Q: What does PET-OMAD-S (machine-learned potential) give for cubic Cs2PdF6 in Fm-3m, no. 225 (+2% axial strain in the [111] direction)?
A: The E(ε) − E(0) is 0.477 meV/atom and the σ_uniaxial (tensile > 0) is 0.373 GPa.

Task: estimate the PBEsol result for Mg3SeTe2 in P3m1 (remark: without LO-TO splitting).
Answer: highest Γ-point phonon frequency 301 cm^-1

Q: What does MACE-MPA-0 (machine-learned potential) give for hexagonal PtPb?
A: The single-crystal elastic constant C44 is 28.66 GPa, the Hill-averaged Poisson ratio is 0.352, the longitudinal sound velocity vl (polycrystalline) is 2.833 km/s, the polycrystalline shear wave velocity is 1.354 km/s and the Debye temperature ΘD from the average sound velocity is 159.3 K.

Task: estimate the LDA result for face-centered cubic Nb.
Answer: average DOS within approximately ±0.2 eV of the Fermi level 1.556 states/eV per atom and mean Fermi speed 4.928 10⁵ m/s